According to HSE, Na$_3$Ce$_2$Cl$_8$ (#12) has a calculated band gap of 0.40 eV.
According to HSE, Sr2ZnIrO6 (P-1) has a calculated band gap of 1.74 eV.
At the HSE level, Cu2AsO4 (P-1) shows a calculated band gap of 1.28 eV.
According to HSE, Sc$_3$AsS$_2$ (#164) has a calculated band gap of 0.00 eV.
At the r²SCAN level, SrCuSn (Imm2) shows a calculated band gap of 0.00 eV.
At the HSE level, Cu2Pt3O8 (P-1) shows a calculated band gap of 2.29 eV.
According to r²SCAN, TaNi$_2$Pt$_6$ (#12) has a calculated band gap of 0.00 eV.
According to HSE, K$_3$BiPu$_2$Se$_6$ (#12) has a calculated band gap of 2.68 eV.
At the HSE level, Fr$_3$LaNb$_2$O$_8$ (#164) shows a calculated band gap of 5.64 eV.
According to HSE, BaYb$_2$Si$_3$O$_{10}$ (#11) has a calculated band gap of 4.83 eV.
At the r²SCAN level, Sc2Ti (C2/m) shows a calculated band gap of 0.00 eV.
According to HSE, Li$_2$Mn$_3$I$_8$ (#166) has a calculated band gap of 3.49 eV.
At the r²SCAN level, Ba$_3$Zn$_5$ (#194) shows a calculated band gap of 0.00 eV.
According to HSE, SrAgAlF$_6$ (#163) has a calculated band gap of 5.12 eV.
At the HSE level, Li$_2$PbTiCl$_8$ (#2) shows a calculated band gap of 2.51 eV.
At the HSE level, Ni$_6$Sn$_2$Si (#189) shows a calculated band gap of 0.00 eV.
According to HSE, Ta$_2$Nb$_3$O$_{12}$ (#60) has a calculated band gap of 0.00 eV.
At the HSE level, Ba3ScTi2O8 (P-3m1) shows a calculated band gap of 0.00 eV.
At the HSE level, CaHg$_2$TeO$_6$ (#148) shows a calculated band gap of 2.30 eV.
At the r²SCAN level, Ba$_2$CuRhO$_6$ (#12) shows a calculated band gap of 0.00 eV.
According to r²SCAN, CaY$_4$ (#87) has a calculated band gap of 0.00 eV.
According to r²SCAN, MnFe$_5$Pt$_6$ (#65) has a calculated band gap of 0.00 eV.
According to HSE, Ni$_2$RhSe$_2$ (#2) has a calculated band gap of 0.00 eV.
According to HSE, C12H15N3S2 (Cc) has a calculated band gap of 3.83 eV.
At the HSE level, barium tetrafluoroborate (#166) shows a calculated band gap of 10.99 eV.
At the HSE level, C$_6$H$_6$S$_5$ (#14) shows a calculated band gap of 2.84 eV.
At the r²SCAN level, ternary skutterudite Co$_2$Ge$_3$Te$_3$ shows a calculated band gap of 0.71 eV. Experiment gives it a band gap of 0.77 eV (n-type).
At the GW (G₀W₀@r2SCAN) level, AlSiP$_3$ (#62) shows a calculated band gap of 1.00 eV.
According to r²SCAN, YMg2Ir (Cmcm) has a calculated band gap of 0.00 eV.
According to HSE, C12H11N5O (P21) has a calculated band gap of 3.37 eV.
According to r²SCAN, Hf$_2$CrFe$_3$ (#166) has a calculated band gap of 0.00 eV.
According to r2SCAN+U, CuV5O12 (C2) has a calculated band gap of 0.21 eV.